Computed values

compound & symmetry & system & functional & remark & result \\
\hline
ordered Zr₀.₅Ti₀.₅Cu & #51 & - & PBE+SOC & - & density of states at the Fermi level 1.045 states/eV per atom \\
InBi & #59 & -1% equibiaxial strain in (001) & r²SCAN+D4 & - & density of states at the Fermi level 0.386 states/eV per atom \\
WSi₂ & #225 & - & DFT-PBEsol & doubtful & density of states at the Fermi level 0.725 states/eV per atom \\
NbZrCN & #123 & at 8 gigapascals & DFT-PBEsol & - & density of states at the Fermi level 0.339 states/eV per atom; mean Fermi velocity 8.112 10⁵ m/s \\
NbW & #141 & -3% equibiaxial strain in (110) & DFT (LDA) & - & density of states at the Fermi level 0.611 states/eV per atom \\
NiCuAl & #156 & - & DFT-PBEsol & - & density of states at the Fermi level 0.496 states/eV per atom; mean Fermi velocity 5.246 10⁵ m/s \\
ordered Ge₀.₃₇₅Sn₀.₃₇₅Si₀.₂₅ & #8 & at 3 gigapascals & vdW-DF2 & - & density of states at the Fermi level 0.048 states/eV per atom \\
δ′-NbN & #194 & -2% equibiaxial strain in (11-20) & DFT-r2SCAN & - & density of states at the Fermi level 0.176 states/eV per atom; mean Fermi velocity 5.139 10⁵ m/s \\
HfCoPtSi₂ & #119 & - & TPSS & - & density of states at the Fermi level 0.540 states/eV per atom \\
YHfZr₃AlN₂ & #156 & at 10 gigapascals & optB88-vdW & - & density of states at the Fermi level 0.542 states/eV per atom \\
TiS2 & P42/nmc & at 4 GPa & DFT-PBE & - & density of states at the Fermi level 0.026 states/eV per atom \\
InAs & #194 & at 4 gigapascals & SCAN & - & density of states at the Fermi level 0.344 states/eV per atom; mean Fermi velocity 8.100 10⁵ m/s \\